DFT results

- clean (110) surface of molybdenum, MoCl5 adsorbed on a full inhibitor layer of diethyl sulfide (bound by Et2S → C2H5S* + C2H5*; 2.6 per nm²), less one molecule per cell,, 1.54 nm² cell, gas at 10 Pa: transition-state theory on optB88-vdW//r2SCAN+rVV10 (remark: not checked against measurements; the reference layer relaxed to a lower form; with estimated vibrations) log10 of the equilibrium fractional coverage by the intact molecule at 400 °C, ignoring reactions 0.0
- amorphous SiO2 with 4.1×10¹⁴ OH/cm², tricarbonyl(trimethylenemethane)ruthenium adsorbed on a full inhibitor layer of (tert-butyl)(dimethylamino)dimethylsilane (bound by SiMe2(tBu)(NMe2) + H* → SiC6H15* + C2H7N; 2.1 per nm²), 1.45 nm² cell, gas at 10 Pa: transition-state theory on ωB97M-V//r2SCAN+rVV10 (remark: not checked against measurements; one patch of a glass that a learned potential made; the slab has a lower form; with estimated vibrations) log10 of the equilibrium fractional coverage by the intact molecule at 250 °C, ignoring reactions -7.4
- amorphous TiO2 with 4.1 OH per nm², MoCl5 adsorbed on a full inhibitor layer of (dimethylamino)trimethylsilane (bound by SiMe3(NMe2) + H* → SiC3H9* + C2H7N; 3.4 per nm²), 1.46 nm² cell, gas at 10 Pa: transition-state theory on HSE06-D3(BJ)//r2SCAN+rVV10 (remark: not checked against measurements; one patch of a glass that a learned potential made; with estimated vibrations) log10 of the equilibrium fractional coverage by the intact molecule at 400 °C, ignoring reactions -8.6
- clean (110) surface of tungsten, MoOF4 adsorbed on a full inhibitor layer of aniline (bound by aniline → C6H6N* + ½ H2; 2.0 per nm²), less one molecule per cell,, 1.48 nm² cell, gas at 10 Pa: transition-state theory on rev-vdW-DF2//r2SCAN+rVV10 (remark: not checked against measurements; with estimated vibrations) log10 of the equilibrium fractional coverage by the intact molecule at 400 °C, ignoring reactions 0.0
- clean (111) surface of copper, H2O adsorbed on a full inhibitor layer of acetic acid (bound by AcOH → C2H3O2* + ½ H2; 6.7 per nm²), 1.48 nm² cell, gas at 10 Pa: transition-state theory on rev-vdW-DF2//r2SCAN+rVV10 (remark: r2SCAN+rVV10 missed its lab check on layers' densities and losses; includes a rearrangement of the surface) log10 of the equilibrium fractional coverage by the intact molecule at 250 °C, ignoring reactions -10.7
- amorphous Al2O3 with 7.2×10¹⁴ OH/cm², benzenethiol adsorbed, 1.11 nm² cell, gas at 10 Pa: transition-state theory on HSE06-D3(BJ)//r2SCAN+rVV10 (remark: not checked against measurements; one patch of a glass that a learned potential made; the slab has a lower form) log10 of the equilibrium fractional coverage by the intact molecule at 250 °C, ignoring reactions -2.7
- amorphous InGaZnO4 with 6.9 OH per nm², tetrakis(dimethylamido)hafnium adsorbed on a full inhibitor layer of butanethiol (bound by BuSH + OH* → C4H9S* + H2O; 5.2 per nm²), 1.16 nm² cell, gas at 10 Pa: transition-state theory on HSE06-D3(BJ)//r2SCAN+rVV10 (remark: not checked against measurements; one patch of a glass that a learned potential made; the slab has a lower form; with estimated vibrations) log10 of the equilibrium fractional coverage by the intact molecule at 250 °C, ignoring reactions -9.0
- clean (0001) surface of ruthenium, MoO2Cl2 adsorbed on a full inhibitor layer of butylphosphonic acid (bound by BuPO3H2 → PC4H10O3* + ½ H2; 5.7 per nm²), less one molecule per cell,, 1.57 nm² cell, gas at 10 Pa: transition-state theory on rev-vdW-DF2//r2SCAN+rVV10 (remark: not checked against measurements; the reference layer relaxed to a lower form; with estimated vibrations) log10 of the equilibrium fractional coverage by the intact molecule at 400 °C, ignoring reactions -0.1
- Cu2O(100) with 5.6 bridging OH per nm² (a model of copper's native oxide), tricarbonyl(trimethylenemethane)ruthenium adsorbed on a full inhibitor layer of butanethiol (bound by BuSH + OH* → C4H9S* + H2O; 5.6 per nm²), 1.43 nm² cell, gas at 10 Pa: transition-state theory on rev-vdW-DF2//r2SCAN+rVV10 (remark: not checked against measurements; with estimated vibrations) log10 of the equilibrium fractional coverage by the intact molecule at 250 °C, ignoring reactions -11.4
- β-Si3N4(0001) with 6.0 OH/nm² and 6.0 NH/nm², HfCl4 adsorbed on a full inhibitor layer of bis(dimethylamino)dimethylsilane (bound by SiMe2(NMe2)2 + H* → SiC4H12N* + C2H7N; 2.0 per nm²), less one molecule per cell,, 1.50 nm² cell, gas at 10 Pa: transition-state theory on HSE06-D3(BJ)//r2SCAN+rVV10 (remark: not checked against measurements; the slab has a lower form; with estimated vibrations) log10 of the equilibrium fractional coverage by the intact molecule at 250 °C, ignoring reactions 0.0
- Cl-passivated Si(100)-2×1 with each dimer atom bonded to one Cl, SnCl4 adsorbed, 1.18 nm² cell, gas at 10 Pa: transition-state theory on rev-vdW-DF2//r2SCAN+rVV10 (remark: not checked against measurements) log10 of the equilibrium fractional coverage by the intact molecule at 250 °C, ignoring reactions -10.1
- amorphous HfO2 with 6.7×10¹⁴ OH/cm², (cyclopentadienyl)tris(dimethylamido)hafnium adsorbed on a full inhibitor layer of butyl(dimethylamino)dimethylsilane (bound by SiMe2(nBu)(NMe2) + H* → SiC6H15* + C2H7N; 2.5 per nm²), 1.19 nm² cell, gas at 10 Pa: transition-state theory on r2SCAN+rVV10 (remark: not checked against measurements; one patch of a glass that a learned potential made; with estimated vibrations) log10 of the equilibrium fractional coverage by the intact molecule at 250 °C, ignoring reactions -8.9